Formula & Symmetry & Functional & Birefringence within the layers \\
\hline
O1 Pb2 S1 & P2₁/m, monoclinic & derived from perturbation theory for the dielectric response (r2SCAN) & 0.206 \\
Hf1 S3 Se3 Zr1 & Pm, monoclinic & derived from perturbation theory for the dielectric response (r2SCAN) & 0.377 \\
Ge2 Ni1 Se4 & P2/m, monoclinic & derived from perturbation theory for the dielectric response (r2SCAN) & 0.251 \\
C1 Ca1 I3 N1 S1 & Pmn2₁, orthorhombic & derived from perturbation theory for the dielectric response (r2SCAN) & 1.811 \\
calcium chlorite & Ccce, orthorhombic & derived from perturbation theory for the dielectric response (r2SCAN) & 0.001 \\
As3 P1 S6 & P1, triclinic & derived from perturbation theory for the dielectric response (r2SCAN) & 0.287 \\
antimony selenoiodide & C2/m, monoclinic & derived from perturbation theory for the dielectric response (r2SCAN) & 0.479 \\
NbS2Cl2 & C2/m & derived from perturbation theory for the dielectric response (r2SCAN) & 0.132 \\
GaTeCl & Pnnm & derived from perturbation theory for the dielectric response (r2SCAN) & 0.210 \\
Hg(SCN)2 & C2/m & derived from perturbation theory for the dielectric response (r2SCAN) & 0.646 \\
bismuth selenoiodide & P2₁/m, monoclinic & derived from perturbation theory for the dielectric response (r2SCAN) & 0.082 \\
Bi1 C2 O3 & C2/m, monoclinic & derived from perturbation theory for the dielectric response (r2SCAN) & 0.010 \\
LiI₃·2H₂O & P1, triclinic & derived from perturbation theory for the dielectric response (r2SCAN) & 0.404 \\
O1 S1 Si1 & Cmc2₁, orthorhombic & derived from perturbation theory for the dielectric response (r2SCAN) & 0.368 \\
Bi2 Hg1 O4 & C2/m, monoclinic & derived from perturbation theory for the dielectric response (r2SCAN) & 0.113 \\
Au1 Cu1 H2 S2 & P2/c, monoclinic & derived from perturbation theory for the dielectric response (r2SCAN) & 0.370 \\